Relaxed structures from a DFT study of an O vacancy near the interface of HfO2/SiO2 on Si(110)

They can include metastable forms and reference structures, such as a clean host or a free molecule. Learned potentials proposed many of the starting structures, and made any amorphous part.

A periodic cell (H8Hf68O259Si244, charge -1, net moment 1 μB), relaxed in HSE06:
579
Lattice="10.8885 11.549 0 -10.8885 11.549 0 -0.6497 0.8591 35.8661" pbc="T T T"
Si 2.415 5.855 0.179
Si 2.415 17.405 0.189
Si -2.855 5.998 0.311
Si 1.186 7.906 0.328
Si -4.158 7.975 0.279
Si 6.731 7.977 0.275
Si -8.329 9.862 0.258
Si 2.557 9.859 0.257
Si -2.966 10.038 0.35
Si 7.92 10.04 0.349
Si -2.854 17.548 0.302
Si 1.189 19.459 0.334
Si -4.109 15.51 0.365
Si 6.779 15.511 0.377
Si 1.127 3.939 0.533
Si -4.37 11.929 0.532
Si 6.515 11.931 0.535
Si -2.764 13.599 0.532
Si 8.122 13.597 0.538
Si -8.281 13.684 0.481
Si 2.606 13.686 0.488
Si -9.639 11.775 0.572
Si 1.251 11.775 0.57
Si 1.129 15.492 0.558
Si 3.945 5.965 2.084
Si 3.945 17.512 2.095
Si -5.565 7.908 2.198
Si 5.324 7.909 2.192
Si -6.983 9.798 2.231
Si 3.904 9.798 2.23
Si -1.536 5.98 2.296
Si -0.15 7.916 2.294
Si -1.541 9.853 2.278
Si -5.52 15.617 2.281
Si 5.369 15.617 2.295
Si -1.533 17.529 2.289
Si -0.15 19.467 2.297
Si -1.541 21.405 2.277
Si -1.433 2.098 2.436
Si -0.177 4.056 2.433
Si -5.689 11.753 2.406
Si 5.197 11.753 2.412
Si -1.431 13.647 2.431
Si -6.937 13.725 2.385
Si 3.95 13.726 2.394
Si -0.104 0.172 2.462
Si -0.103 11.719 2.461
Si -0.175 15.606 2.461
Si 2.611 5.988 4.111
Si 2.61 17.537 4.125
Si -2.862 5.998 4.231
Si -4.252 7.893 4.175
Si 1.209 7.891 4.215
Si 6.637 7.896 4.167
Si -8.301 9.795 4.207
Si -2.874 9.808 4.218
Si 2.587 9.794 4.207
Si 8.014 9.81 4.218
Si -4.228 11.733 4.245
Si -4.209 15.622 4.23
Si 6.68 15.622 4.244
Si -2.863 17.546 4.219
Si 1.209 19.442 4.218
Si 1.226 4.091 4.282
Si -9.621 11.736 4.313
Si 1.267 11.734 4.313
Si 6.658 11.735 4.252
Si -8.328 13.709 4.27
Si -2.886 13.669 4.266
Si 2.561 13.707 4.281
Si 8.003 13.668 4.275
Si 1.228 15.639 4.318
Si 3.934 5.981 6.091
Si -5.588 7.891 6.11
Si 5.3 7.892 6.098
Si -6.933 9.813 6.135
Si -1.507 9.808 6.149
Si 3.956 9.815 6.134
Si -5.589 11.747 6.148
Si -5.585 15.612 6.132
Si -1.507 17.538 6.145
Si 3.936 17.528 6.103
Si -1.505 21.364 6.147
Si -0.143 0.195 6.17
Si -1.499 2.132 6.191
Si -0.142 4.069 6.187
Si -1.507 5.987 6.157
Si -0.125 7.892 6.158
Si -0.147 11.741 6.167
Si 5.301 11.75 6.16
Si -6.934 13.683 6.156
Si -1.501 13.678 6.183
Si 3.956 13.687 6.167
Si -0.145 15.617 6.228
Si 5.307 15.612 6.151
Si -0.128 19.444 6.158
Si -4.255 7.886 8.04
Si 6.635 7.898 8.025
Si -9.639 11.746 8.041
Si 1.251 11.744 8.034
Si -2.883 17.535 8.043
Si 1.226 4.05 8.095
Si -2.873 5.984 8.069
Si 2.6 5.961 8.057
Si 1.253 7.902 8.067
Si -8.279 9.823 8.077
Si -2.892 9.806 8.065
Si 2.608 9.824 8.074
Si 7.998 9.815 8.062
Si -4.235 11.749 8.063
Si 6.659 11.762 8.075
Si -8.294 13.685 8.069
Si -2.871 13.679 8.106
Si 2.598 13.682 8.085
Si 8.031 13.686 8.128
Si -4.233 15.601 8.056
Si 1.232 15.601 8.147
Si 6.663 15.603 8.075
Si 2.602 17.515 8.075
Si 1.253 19.454 8.067
Si -1.438 5.975 9.926
Si 5.269 7.889 9.94
Si -0.171 11.725 9.867
Si -1.455 17.551 9.903
Si -0.176 23.289 9.875
Si -1.448 2.149 10.036
Si -0.086 4.075 10.036
Si 3.936 5.939 10.024
Si -5.601 7.877 9.975
Si -0.117 7.907 9.971
Si -6.949 9.82 10.043
Si -1.511 9.808 9.973
Si 3.941 9.835 10.037
Si -5.605 11.756 9.969
Si 5.305 11.763 9.997
Si -6.985 13.686 10.025
Si -1.463 13.669 10.012
Si 3.923 13.691 10.031
Si -5.57 15.577 9.989
Si 5.342 15.58 10.024
Si 3.942 17.481 10.039
Si -0.12 19.472 9.969
Si -1.515 21.373 9.972
Si -0.146 15.622 10.071
Si 1.143 11.729 11.75
Si -4.123 7.837 11.796
Si 6.714 7.886 11.771
Si -9.757 11.763 11.761
Si -4.201 11.757 11.839
Si -8.542 13.773 11.821
Si -4.015 15.569 11.775
Si 6.898 15.572 11.824
Si -2.793 17.551 11.783
Si -2.703 5.961 11.87
Si 1.266 7.855 11.876
Si -2.837 9.812 11.93
Si 8.046 9.83 11.929
Si 6.718 11.797 11.871
Si 2.386 13.718 11.85
Si 1.258 19.427 11.879
Si 2.551 5.915 11.954
Si 2.534 9.835 11.963
Si -8.365 9.863 11.965
Si -2.77 13.6 11.967
Si 8.177 13.632 12.037
Si 2.558 17.494 11.986
Si 0.992 4.103 12.133
Si 1.048 15.62 12.123
Si -5.504 15.641 13.487
Si 5.396 15.647 13.533
Si -5.73 11.987 13.577
Si 5.169 11.975 13.604
Si -7.054 13.89 13.553
Si 3.857 13.889 13.593
Si -5.49 8.003 13.66
Si 5.384 7.99 13.666
Si -6.779 9.921 13.727
Si 4.106 9.913 13.741
Si -0.125 11.69 13.69
Si -11.02 11.755 13.713
Si 4.075 5.989 13.766
Si -0.061 7.745 13.782
Si -1.385 9.658 13.828
Si -1.599 17.546 13.783
Si 4.087 17.55 13.793
Si -0.082 19.347 13.775
Si -1.393 21.265 13.828
Si -1.537 5.915 13.92
Si -1.655 13.437 14.094
Si -0.444 15.537 14.131
Si -1.634 1.97 14.222
Si -0.347 3.983 14.583
O -9.633 11.825 14.664
O 1.237 11.843 14.664
H -5.014 12.256 14.826
H -2.589 6.313 14.898
H 5.858 12.239 14.869
H -2.587 17.747 14.879
O -4.541 8.339 14.957
O 6.352 8.309 14.958
O -7.563 14.313 15.098
O 3.302 14.33 15.118
O -5.221 15.491 15.15
O 0.871 7.819 15.172
O 5.638 15.506 15.205
O 0.814 19.346 15.188
O 3.541 5.454 15.268
O -2.141 9.335 15.268
O 3.516 17.024 15.282
O -2.154 20.905 15.258
O -7.028 9.704 15.356
O 3.846 9.693 15.368
O -2.624 13.025 15.395
O 8.212 12.98 15.415
O 0.223 15.773 15.652
Si -6.739 15.558 15.803
Si 4.112 15.582 15.836
Si -3.619 9.237 15.918
Si 7.265 9.218 15.919
O -4.039 10.8 16.092
O 6.808 10.763 16.13
Si -9.632 11.521 16.233
Si 1.254 11.525 16.232
O 0.424 10.15 16.39
O 0.423 21.693 16.393
Si 0.914 8.617 16.56
Si -3.262 12.134 16.612
Si 7.584 12.106 16.634
Si 0.913 20.164 16.566
Si -7.449 9.894 16.878
Si 3.433 9.896 16.892
O -8.194 11.332 16.932
O 2.694 11.34 16.928
Si -0.413 4.375 16.987
O -10.381 12.688 16.991
O 0.509 12.696 16.996
O 2.4 8.676 17.202
Si -0.163 16.036 17.184
O 2.414 20.212 17.169
O -1.735 5.297 17.303
O -3.735 8.518 17.346
O 7.199 8.477 17.341
O -6.778 15.422 17.391
O 4.033 15.469 17.428
O -1.52 16.916 17.354
O 6.508 12.944 17.539
O -4.335 12.966 17.523
O -0.09 8.016 17.644
O -2.099 11.636 17.631
O 8.756 11.619 17.646
O -0.052 19.569 17.69
O 0.783 5.156 17.821
O -0.638 3.078 17.971
O -0.494 14.699 18.024
O 1.018 16.795 17.993
O -6.378 9.903 18.095
O 4.512 9.902 18.103
Si 0.414 1.939 18.365
Si 0.462 13.466 18.385
Si -2.368 5.739 18.681
O -3.959 5.901 18.675
Si -2.266 17.3 18.709
O -3.856 17.435 18.655
O -9.016 13.902 18.965
O 1.913 13.86 19.002
O -1.984 7.318 19.093
Si -4.37 13.346 19.104
Si 6.489 13.349 19.111
Si -0.465 7.943 19.188
Hf -4.09 7.955 19.163
O -1.921 18.876 19.156
Hf -4.044 19.495 19.165
Si -0.423 19.55 19.237
O -3.607 14.726 19.345
O 7.251 14.729 19.344
Hf -7.26 15.259 19.283
Hf 3.622 15.261 19.335
Si 1.08 5.397 19.412
Hf -1.768 11.102 19.476
Hf 9.111 11.137 19.494
O -0.123 1.005 19.62
O 2.668 5.436 19.579
Si -6.691 9.484 19.649
O -0.113 12.543 19.623
Si 1.214 17.084 19.594
O -6.168 7.903 19.668
O 4.764 7.904 19.679
Si 4.211 9.477 19.657
O -5.875 13.581 19.752
O 4.979 13.597 19.753
O 2.799 17.114 19.821
O 0.473 6.848 19.898
O -3.186 9.621 19.882
O 7.697 9.626 19.891
O -0.536 9.374 19.955
O -3.609 12.164 19.964
O 7.247 12.171 19.978
O 0.56 18.524 19.994
O -0.531 20.989 19.969
O -1.978 5.015 20.078
O -8.176 9.813 20.13
O 2.721 9.799 20.133
O -1.921 16.534 20.092
O 0.454 4.269 20.4
O 0.546 15.908 20.47
O 4.964 16.322 20.533
O -5.926 16.401 20.472
Hf -3.948 4.561 20.732
O -5.659 10.117 20.716
O 5.215 10.123 20.743
Hf -3.941 16.12 20.707
O -4.241 6.736 21.026
Hf -9.311 13.041 21.036
O -4.182 18.297 21.022
Hf 1.59 13.005 21.058
O -7.906 14.498 21.09
O 2.969 14.493 21.125
Hf 4.45 18.197 21.414
Hf 4.542 6.693 21.468
O -1.853 11.264 21.516
O 9.015 11.303 21.535
Hf -3.981 10.763 21.585
Hf 6.898 10.77 21.6
O -7.752 12.041 21.771
O 3.152 12.03 21.795
Hf -0.83 4.697 21.882
Hf -6.326 13.643 21.939
Hf -0.82 16.181 21.918
O 3.104 7.981 22.033
O -10.196 11.209 21.978
O 0.708 11.192 21.978
Hf 4.566 13.653 21.966
O 3.057 19.525 22.028
O -1.377 7.415 22.098
Hf -8.434 10.013 22.136
Hf 2.471 10.003 22.138
O -4.542 14.637 22.054
O 6.362 14.607 22.067
O -1.346 19.032 22.108
Hf -0.918 9.403 22.214
Hf -0.908 21.014 22.243
O -2.861 5.029 22.524
O -2.831 16.581 22.508
O -3.114 9.204 22.592
O 7.784 9.232 22.619
O -5.252 12.007 22.607
O 5.634 12.011 22.626
O -1.458 2.918 22.695
O -1.477 14.408 22.692
O 0.998 2.162 22.807
O 3.409 5.588 22.773
Hf -3.198 7.12 22.811
O 0.98 13.704 22.808
O 3.354 17.135 22.794
Hf -3.138 18.682 22.814
O 0.537 5.544 22.92
O 0.932 8.763 22.911
O 0.474 17.101 22.982
O 0.928 20.349 22.957
O -5.322 7.392 23.115
O 5.62 7.412 23.125
Hf -0.773 12.407 23.223
Hf 10.118 12.457 23.227
Hf 1.775 6.967 23.427
Hf 1.744 18.53 23.445
O -7.153 14.444 23.697
Hf -3.344 14.441 23.736
O 3.73 14.446 23.713
Hf 7.559 14.477 23.745
O -7.133 10.029 23.753
O 3.757 10.024 23.771
O -1.106 10.474 23.877
O -2.688 12.5 23.86
O 8.212 12.553 23.872
O -1.102 22.078 23.903
O -4.927 16.23 24.45
O 5.948 16.237 24.46
Hf -6.89 16.381 24.512
Hf 3.983 16.392 24.523
Hf -6.053 8.494 24.617
Hf 4.853 8.503 24.633
O -4.639 10.119 24.621
O 6.251 10.134 24.635
Hf -5.945 11.677 24.556
Hf 4.941 11.689 24.571
Hf 1.882 13.848 24.722
Hf -8.995 13.853 24.715
O -2.583 6.711 24.753
O 3.321 7.103 24.825
O -4.856 13.414 24.797
O 6.034 13.423 24.81
O -2.565 18.241 24.752
O 3.293 18.662 24.835
O -10.713 12.728 25.002
O 0.178 12.692 24.996
O -7.779 12.332 25.243
O 3.103 12.336 25.25
O 2.077 4.282 25.252
O 0.672 6.789 25.336
O 2.064 15.826 25.263
Hf -2.636 10.525 25.387
Hf 8.25 10.545 25.397
O 0.663 18.349 25.36
O -2.96 15.054 25.632
O -2.965 3.529 25.653
Hf -3.77 5.452 26.018
O -5.054 7.091 26
O -1.234 9.182 25.978
Hf -3.759 16.983 26.009
O -5.033 18.633 26.004
O -1.257 20.73 25.968
Hf -1.106 7.312 26.104
Hf -1.116 18.864 26.12
O -2.005 12.007 26.45
O 8.888 12.022 26.46
O 3.889 5.405 26.646
O -6.419 9.23 26.591
O 4.483 9.22 26.596
O -5.667 11.802 26.62
O 5.207 11.801 26.634
Hf -4.459 13.881 26.739
Hf 6.424 13.903 26.745
O 3.873 16.961 26.651
Hf 1.748 5.679 26.787
Hf 1.736 17.227 26.795
O -9.296 13.608 26.876
O 1.578 13.604 26.875
Hf -10.999 12.084 27.037
Hf -0.116 12.07 27.037
O -3.552 9.867 27.067
O 7.337 9.887 27.082
O -6.489 14.107 27.207
O 4.392 14.115 27.215
O -2.32 6.135 27.325
O -2.327 17.676 27.331
O -9.173 10.839 27.366
O 1.719 10.835 27.364
Hf -7.656 12.352 27.398
Hf 3.228 12.356 27.405
O -4.663 15.807 27.411
O 6.212 15.827 27.421
Hf -6.458 7.34 27.459
Hf 4.45 7.328 27.46
O 0.138 4.686 27.563
O 2.434 7.539 27.596
O 0.125 16.235 27.571
O 2.417 19.091 27.606
Hf -5.202 10.211 27.901
Hf 5.685 10.213 27.915
O -0.138 7.423 27.968
O -0.157 18.984 27.986
Hf 1.111 9.039 28.264
Hf 1.101 20.595 28.273
Hf -6.499 15.733 28.422
Hf 4.377 15.741 28.429
O -0.435 1.773 28.468
O 2.451 4.56 28.462
O -0.503 10.457 28.481
O -4.056 13.138 28.495
O 6.826 13.152 28.498
O -0.446 13.314 28.464
O 2.437 16.106 28.467
O -0.51 22.014 28.478
Hf 1.03 3.055 28.69
Hf 1.016 14.6 28.692
O -5.567 8.508 28.927
O 5.33 8.502 28.933
Hf -1.127 5.682 28.974
O -6.621 11.438 29.003
O 4.261 11.44 29.013
Hf -1.134 17.233 28.984
O -5.989 17.608 29.029
O 4.877 17.62 29.032
O -8.267 13.389 29.258
O 2.611 13.39 29.261
O -2.636 4.624 29.724
O -2.829 11.285 29.698
O 8.045 11.289 29.695
O -2.644 16.177 29.736
Si -1.37 22.205 29.849
Si -1.355 10.656 29.855
Si -3.577 12.695 29.96
Si 7.305 12.702 29.961
O 0.188 4.349 30.126
O 1.748 8.96 30.065
O 0.179 15.894 30.132
O 1.738 20.514 30.074
O -6.215 14.845 30.323
O 4.663 14.853 30.329
O -1.605 9.196 30.4
O -1.631 20.738 30.374
O -1.174 6.75 30.638
Hf -5.534 7.237 30.629
Hf 5.359 7.228 30.633
Hf -6.794 12.69 30.579
Hf 4.088 12.697 30.584
O -2.565 13.745 30.623
O 8.324 13.745 30.624
O -1.171 18.298 30.651
O -0.44 11.52 30.861
O -4.87 12.453 30.888
O 6.013 12.464 30.891
O -0.458 23.058 30.866
O -3.67 7.605 31.003
O -3.67 19.142 31.029
Si -2.72 3.745 31.066
Si -2.723 15.291 31.073
Si -2.106 7.917 31.217
Si -2.106 19.468 31.221
O -6.902 8.404 31.378
O 3.99 8.395 31.378
Si 2.398 8.491 31.488
Si 2.394 20.044 31.494
O 0.429 2.327 31.64
Si 0.05 3.908 31.698
O 0.435 13.879 31.651
Si 0.048 15.457 31.705
Si -5.698 15.597 31.719
Si 5.191 15.606 31.722
O -6.047 17.146 31.702
O 4.847 17.156 31.705
O 1.792 7.05 31.905
O -4.103 15.448 31.883
O 6.787 15.455 31.874
O 1.796 18.6 31.914
O -1.501 4.086 32.1
O -7.592 11.781 32.121
O 3.297 11.785 32.126
Si -11.104 12.46 32.131
Si -0.208 12.46 32.135
O -1.503 15.63 32.109
O 1.997 9.522 32.65
O 1.104 4.67 32.651
O 1.101 16.222 32.657
O 1.994 21.072 32.659
O -1.929 8.301 32.777
O -6.457 14.665 32.829
O 4.435 14.676 32.836
O -1.906 19.875 32.773
O -1.592 12.663 32.939
O 9.294 12.671 32.941
Si -8.603 11.034 33.138
Si 2.288 11.031 33.139
O -10.018 11.798 33.106
O 0.872 11.794 33.112
Si 1.292 6.203 33.176
Si 1.292 17.754 33.183
O -0.175 6.624 33.665
O -0.175 18.177 33.673
Si -1.306 7.668 34.102
Si -1.302 19.229 34.1
O 2.279 6.419 34.463
Si -1.906 12.703 34.516
Si 8.981 12.706 34.518
Si -6.512 14.615 34.458
Si 4.375 14.622 34.465
O 2.277 17.966 34.473
O -8.138 10.939 34.699
O 2.753 10.931 34.699
O -2.446 6.872 34.919
H 5.186 8.803 34.946
O -2.69 11.335 34.91
O 8.192 11.339 34.908
O -2.721 14.043 34.937
O 8.169 14.046 34.944
O -8.052 14.62 34.943
O 2.835 14.627 34.949
O -2.454 18.434 34.903
H -5.706 8.802 34.951
O -0.618 8.825 35.001
O -5.826 13.248 35.008
O 5.057 13.253 35.013
O -5.748 15.962 34.96
O 5.138 15.967 34.971
O -0.617 20.379 35.009
O -0.488 1.249 35.239
H -0.445 4.617 35.245
O -0.487 12.804 35.238
H -0.462 16.176 35.284
